## Al3GaSb4 (Pmm2)
GGA-PBEsol results
N(E) within ~0.2 eV of EF: 0.548 states/eV per atom

## CdAg2 (I4/mmm)
vdW-DF-cx results
N(E) within ~0.2 eV of EF: 0.283 states/eV per atom